We ran r2SCAN+U on Ca3YTi4O12 (space group #6) and found that its Ca root mean square displacement (1D RMSD) at 298 K is 0.081 angstrom, its Y root mean square displacement (1D RMSD) at 298 K is 0.070 angstrom, its Ti root mean square displacement (1D RMSD) at 298 K is 0.060 angstrom and its O root mean square displacement (1D RMSD) at 298 K is 0.076 angstrom.